| crystal | space group | functional | remark | formation energy referenced to the Immm phases of La₃PSe₂ and La₃PS₂ [meV per atom] |
|---|---|---|---|---|
| La₃PSeS | C2, no. 5 | BEEF-vdW | doubtful: it includes the strain energy of another functional's geometry | 5.184 |